Computed values

We ran LDA on C15 RbBi<sub>2</sub> and found that its volume is 36 Å³/atom.
We ran GGA-PBEsol on Ba2TiVS6 [P-3m1] (-0.75% uniaxial strain along [11-20]) and found that its volume is 21 Å³/atom.
We ran GGA-PBEsol on Co1 Ir1 [No. 166] and found that its lattice constant a is 2.635 Å, its lattice constant c is 12.42 Å, its density is 16.76 g/cm³, its mean distance to the nearest neighbour is 2.568 Å, its shortest distance from Ir to its first shell of neighbours is 2.568 Å and its longest distance from Ir to its first shell of neighbours is 2.635 Å.
When Cu1 Mg1 O3 Zn1 [No. 8] (pressure: 8 GPa) is calculated with GGA-PBEsol, the largest spin moment on one atom is 0.567 μB.
When L10 PdAu is calculated with MACE-MPA-0 (machine-learned potential), the volume is 17 Å³/atom.
When wurtzite aluminum phosphide (uniaxial strain ε = +2% along [1-100]) is calculated with PET-OMAD-S (machine-learned potential) (remark: without LO-TO splitting), the highest zone-center phonon is 428 cm-1.
When Al1 Ga1 O6 Sc2 [No. 146] is calculated with SevenNet-0+D3(BJ) (machine-learned potential), the bulk modulus is 186 GPa.
When CoCuSnBi [P3m1] is calculated with GGA-PBE, the formation energy is 0.1 eV/atom.